According to PBE, Pd2SiGe (Pmc21) (remark: doubtful: it includes the strain energy of another functional's geometry) has a ΔH_mix relative to PdGe (Pnma) and PdSi (Pnma) of 15.41 meV atom⁻¹.